crystal	system	method	Δμ (outward, per cell), adsorbed products minus pre-step surface [e Å]
clean Si(100) with a buckled-dimer p(2×2) reconstruction	reaction AlMe2Cl → AlMeCl* + Me* (dissociative adsorption), calculated in a cell of 1.18 square nanometers	r2SCAN+rVV10	0.28